First-principles data

RPBE gives L12 Cu₃Ag (remark: on (111)) a double layer's capacitance in RPBE of 18.1 μF/cm² and a potential of zero charge in RPBE of -0.29 V.

DFT-r2SCAN predicts that YMgAg [P-62m] has a bulk modulus of 62 GPa.

DFT-r2SCAN predicts that Sr3Ga2O6 [I4/mmm] has a density of 5.53 g/cm³, an energy above competing phases of 16 meV/atom and a cohesive energy of 5.20 eV/atom.

As measured, Pb2Te3O8 (Cmcm) has a density of 7.03 g/cm³ (orthorhombic, single crystal). DFT-r2SCAN gives Pb2Te3O8 [Cmcm] a density of 6.94 g/cm³, an energy above competing phases of -15 meV/atom and a cohesive energy of 3.90 eV/atom.

r2SCAN+rVV10 predicts that a (2 1 1) slab of ZrIn [P4/mmm] has a surface energy of 1.70 J/m².

derived from HSE06, and from the study of doping limits (r2SCAN, against HSE06's band edges) gives BaDyCuTe3 [Cmcm] a span between the two doping limits of 1.15 eV.

DFT-r2SCAN predicts that Mg16Si8C [Pm] (no spin) has a volume of 18.9 Å³ per atom.

band alignment in G0W0 (on r2SCAN's bands) predicts that a (0 1 0) slab of SbS₂ [C2/m] (atoms: as cut) has an ionisation energy by G0W0 of 5.96 eV and an electron affinity by G0W0 of 4.32 eV.

DFT-r2SCAN gives HfCoNi [Imma] a density of 12.11 g/cm³, an energy above competing phases of 74 meV/atom, a cohesive energy of 5.59 eV/atom and a states at Fermi level of 0.69 per eV per atom.

r2SCAN+U gives Na₂Ni₃O₅ [P1̄] a bulk modulus of 144 GPa.

r2SCAN+rVV10 predicts that La₂RuIn₈ [P4/mmm] has an elongation of the equilibrium shape of 1, a flatness of the equilibrium shape of 1.04, a share of the equilibrium shape on its main form of face of 30 %, a mean surface energy of the equilibrium shape of 1.11 J/m², a formation energy of a 5 nm particle of -0.284 eV per atom and a sphericity of the equilibrium shape of 0.97.

r2SCAN+rVV10 gives Fe₅Ni [Cmmm] a net magnetic moment of 2.43 μB per atom.

DFT-r2SCAN predicts that a (1 3 1) slab of MnFeB₃ [Cmcm] (remark: on (131), O next to B, H to B and Fe) has an energy of H2O's fragments side by side in r2SCAN of -1.06 eV.

derived from HSE06, and from the study of doping limits (r2SCAN+rVV10, against HSE06's band edges) gives Hg₃CdS₄ [I4̄2m] a span between the two doping limits of 1.67 eV.

In experiments on BiTe (P-3m1), the density is 8.16 g/cm³ (tsumoite, natural mineral, directly measured). optB86b-vdW predicts that bismuth monotelluride [P3̄m1] has a density of 8.05 g/cm³, an energy above competing phases of 4 meV/atom and a states at Fermi level of 0.03 per eV per atom.

DFT-r2SCAN predicts that Fe₄Al₃ [P1] has a shear modulus of 62 GPa and a Young's modulus of 160 GPa.

DFT-HSE06 gives Cu₂HgSnTe₃Se [Cm] a bulk modulus in HSE06 of 48 GPa, a shear modulus in HSE06 of 22 GPa and a Young's modulus in HSE06 of 56 GPa.

HSE06+D3 predicts that CdGaAlTe₄ [I4̄] has a formation energy of -0.47 eV per atom.

DFT-r2SCAN gives the (331) surface of Heusler Co2MnSi [Fm-3m] a work function of 4.34 eV.

r2SCAN+rVV10 predicts that a neutral Se monovacancy in Li₂ZnSe₂ [P3m1] (Se-rich regime) has a formation energy of 3.50 eV.

r2SCAN+rVV10 predicts that olivine-type Mg₂GeSe₄ has a bulk modulus of 50 GPa.

DFT-r2SCAN predicts that FeNi₁₅Sb₄ [P2₁/m] has a mean surface energy of the equilibrium shape of 1.38 J/m² and a share of the equilibrium shape on its main form of face of 34 %.

DFT-r2SCAN predicts that MnFeB [C2/m] has a volume of 9.4 Å³ per atom.

When CaCN2 (R-3m) is measured, the formation enthalpy is -352 kJ/mol (298 K). DFT-r2SCAN gives calcium cyanamide [R3̄m] a formation energy of -1.02 eV per atom.